{"formula": "2H-MoSe2 (P63/mmc) with Nb on 2% of the Mo sites (3.2×10²⁰ cm⁻³)", "case": "bulk layered crystal, periodic array of neutral dopants, at the undoped r2SCAN+rVV10 lattice, no spin-orbit coupling", "xc": "r2SCAN on r2SCAN+rVV10 geometries", "remark": "not checked against measurements", "number of valence-band holes per acceptor": 1}
{"formula": "Mo_4 cluster on the clean RuO₂(110) surface", "case": "lowest form found, unreacted with the surface", "xc": "PBEsol", "remark": "the same calculation in r2SCAN+rVV10 missed its lab check; a much lower form may have been missed; rests on an intact structure that is metastable against reacting with the surface; the slab's magnetism may be an artefact; the flat form isn't level", "fragmentation energy, N → 2 + 2 atoms, both fragments adsorbed [eV]": 2.61}
{"formula": "the gas-phase reaction SnMe3(NEt2) → SnMe3(NHEt) + C2H4", "xc": "ωB97M(2)//PBE0-D3(BJ)", "remark": "not checked against measurements", "ΔH_rxn at 298 K [kJ/mol]": 78.5}
{"formula": "appearance of S⁺ from gaseous H₂CS under electron impact (co-products: CH₂ + 2 e⁻)", "xc": "ωB97M-V//ωB97X-D3(BJ)", "remark": "not checked against measurements", "E_th (thermochemical, 0 K) [eV]": 16.04}
{"formula": "carbon", "sg": "Fd3̄m", "case": "Hᵢ defect, in its lowest form at each charge", "xc": "HSE06", "shift of the defect formation energy on -1.5% hydrostatic volume change, q = +1, Fermi level pinned at the valence band maximum [meV]": 151, "shift of the defect formation energy on +1.5% hydrostatic volume change, q = +1, Fermi level pinned at the valence band maximum [meV]": -155, "E_f(ε) − E_f(0) for charge state q = +1 with E_F at the VBM, biaxial strain ε = -2% in the (001) plane, most favorable orientation [meV]": 483, "E_f(ε) − E_f(0) for charge state q = +1 with E_F at the VBM, biaxial strain ε = +2% in the (001) plane, most favorable orientation [meV]": -122, "formation enthalpy change of the defect in charge state +1 with uniaxial loading along [110] to -1% strain, preferred orientation, Fermi energy at the valence-band edge [meV]": 94, "formation enthalpy change of the defect in charge state +1 with uniaxial loading along [110] to +1% strain, preferred orientation, Fermi energy at the valence-band edge [meV]": -81}
{"formula": "Pd_6 cluster on 1L-MoS₂", "case": "lowest heaped or upright form", "xc": "r2SCAN+rVV10", "smallest Pd-Pd separation within the cluster [angstrom]": 2.57, "distance to the nearest surface S atom [angstrom]": 2.24, "Σq_Bader over the cluster atoms [e]": 0.56, "sum of the Hirshfeld spin moments of the cluster atoms [Bohr magnetons]": 0.0, "cluster–support adhesion energy, E_adh (gas-phase cluster fixed in the adsorbed geometry as reference, positive for binding) [eV]": 6.85}
{"formula": "magnesium iridium beryllium boride Mg₂Ir₅BeB₂", "sg": "P4/mbm", "case": "r2SCAN structure", "xc": "r2SCAN + SOC + Boltzmann transport with a constant relaxation time", "remark": "the same calculation in r2SCAN missed its lab check on Hall coefficients for a constant mean free path; may not be converged; so anisotropic that a polycrystal's value can lie far from the mean", "ordinary R_H at 295 K (H ∥ a, low-field limit, negative if electron-like) [×10⁻¹⁰ m³/C]": 0.677, "295 K low-field ordinary Hall coefficient (B along c, electrons negative, holes positive) [×10⁻¹⁰ m³/C]": 7.14, "orientation-averaged normal Hall coefficient at 295 K (low field, negative for n-type conduction) [×10⁻¹⁰ m³/C]": 2.83}
{"formula": "hydroxylated α-cristobalite SiO₂(101) (4.9 OH/nm², single silanols)", "case": "etch step (*O)2SiF2 + CH3F(g) → (*O)SiF3 + *OCH3 (CH3F breaking the Si-O back bond; once the site has reacted with 1 HF), 1.63 nm² cell", "xc": "HSE06-D3(BJ)//r2SCAN+rVV10 with a ωB97M-V cluster correction", "remark": "not checked against measurements", "ΔE_ads prior to reaction (< 0 when bound) [eV]": -0.42, "ΔE (separated reactants → product) [eV]": -0.24}
{"formula": "gas-phase reaction PCl2(SMe) → PCl2 + SMe", "xc": "a collision-limit estimate on ωB97M-V//PBE0-D3(BJ)", "remark": "not checked against measurements", "common logarithm of an upper bound on the high-pressure-limit rate constant in s⁻¹ at 200 °C": -10.0, "common logarithm of an upper bound on the high-pressure-limit rate constant in s⁻¹ at 300 °C": -5.0, "common logarithm of an upper bound on the high-pressure-limit rate constant in s⁻¹ at 400 °C": -1.5}
{"formula": "amorphous InGaZnO_x (In/Ga/Zn molar ratio 2/3/1)", "case": "Ga atom (neighbours O at 1.82, 1.86, 1.86 and 1.86 Å; nearest metal In at 3.04 Å; 4.83 Å from the defect) at an O vacancy (charge +1; the missing O was bonded to 1 In, 2 Ga and 1 Zn; nearest metals Ga at 1.8 Å, Ga at 2.3 Å, In at 2.3 Å, Zn at 2.8 Å and Ga at 3.4 Å)", "xc": "HSE06 on r2SCAN geometries", "remark": "not checked against measurements; a learned potential made the glass; this method's Ga and In couplings were 30 to 70% too small in two measured radicals; the isotropic part lacks core polarization; this form is never the stable one in HSE06", "isotropic ⁶⁹Ga hyperfine interaction A_iso [MHz]": 41.3, "⁶⁹Ga hyperfine tensor principal component with the smallest absolute value [MHz]": 38.9, "gallium-69 principal hyperfine parameter A of intermediate magnitude [MHz]": 39.4, "⁶⁹Ga hyperfine tensor eigenvalue of greatest magnitude [MHz]": 45.7}
{"formula": "initially bare AlN(10-10), after adsorbing 1.1 HF per nm²", "case": "0.93 nm² cell", "xc": "r2SCAN+rVV10", "remark": "from a provisional projection", "average Al-N back-bond ICOHP before surface modification (bonds that stay intact, surface Al that receives 1 added F) [eV]": -6.41, "average Al-N back-bond ICOHP after surface modification (unbroken bonds, surface Al with 1 added F) [eV]": -5.32}
{"formula": "Cl adatom layer on the (111) face of platinum", "case": "1.29 nm² cell", "xc": "optB88-vdW//rev-vdW-DF2", "remark": "the surface itself rearranges; lies above a mixture of thinner and denser layers in rev-vdW-DF2", "average formation energy per adsorbate with respect to Cl₂ gas, 12.4 adsorbates/nm² [eV]": -0.69}
{"formula": "neutral aqueous hydrolysis of SiH(SiH₃)₂-H (a molecular model of silicon) at the Si–H bond", "case": "3 further explicit waters, in pure water, associative path", "xc": "ωB97M-V/C-PCM//B3LYP-D4", "remark": "this method missed its lab check; in ωB97M-V/SMD it lies below a neighboring minimum, so is no barrier from that side", "free energy of activation from the separated reactants to the first transition state at 25 °C (Si–O bond formation with 2 hydrogen transfers) [kJ/mol]": 130.8}
{"formula": "oxygen-deficient antipolar Pbca Hf₀.₅Zr₀.₅O₂ with cation fractions of 6.25% La and 3.12% Ti compensated by vacancies at 1.56% of the oxygen positions", "case": "stress-free, one quasi-random Zr15Hf14La2TiO63 cell", "xc": "HSE06 on r2SCAN+rVV10 geometries", "remark": "not checked against measurements", "calculated band gap (counting any defect levels) [eV]": 4.73}
{"formula": "polar orthorhombic (Pca21) ZrO2 with Ga on 6.25% of the cation sites, Sc on 6.25% of the cation sites and compensating vacancies on 3.12% of the O sites", "case": "stress-free, one quasi-random Zr28Ga2Sc2O62 cell, single domain, axis 1 the long one and 3 along the polarization as counted from fluorite", "xc": "PBEsol", "remark": "not checked against measurements; the polar phase is strongly distorted; functionals disagree widely", "piezoelectric stress constant e33 [C/m2]": -2.19}
{"formula": "initially bare NiAl(110), after adsorbing 4.3 Cl per nm²", "case": "reaction HCl(g) → Cl(surface) + 1/2 H2(g), 0.92 nm² cell", "xc": "RPBE//r2SCAN+rVV10", "remark": "r2SCAN+rVV10 missed its lab check", "average ΔE of reaction over the coverage range from zero to the present coverage [eV]": -0.58}